Calculated properties

compound  symmetry  case  functional  remark  result
In2HfO5  Pnma  temperature: 300  HSE06 hybrid DFT  -  lattice thermal conductivity in its best direction at 300 K by the Boltzmann equation in HSE06 2.90 W/(m K); mean lattice thermal conductivity with one isotope of each element at 300 K by the Boltzmann equation in HSE06 2.55 W/(m K); share of the heat-carrying phonons' scattering that is by four-phonon collisions at 300 K by the Boltzmann equation in HSE06 8.4 %; free path beyond which half of the heat is carried at 300 K by the Boltzmann equation in HSE06 15.4 nm; lattice thermal conductivity along a at 300 K by the Boltzmann equation in HSE06 2.90 W/(m K); lattice thermal conductivity along b at 300 K by the Boltzmann equation in HSE06 2.70 W/(m K)
delafossite AgAlO2  R-3m  bands: hse06, direction: fastest, kelvin: 300, field: 300, length: 50, deformation: 0.5  ensemble Monte Carlo (on r2SCAN's valleys corrected by HSE06, with an input set by hand)  with an input chosen by hand, still rising where the simulation ends  maximum drift velocity of electrons 2.47 10⁷ cm/s